* Ge2 S1 Se1 Te2 in #5: r2SCAN harmonic average of the effective mass of holes over crystal directions 0.335 m0
* NaRbSe in P4/nmm: LDA (remark: doubtful) harmonic average of the effective mass of holes over crystal directions 1.473 m0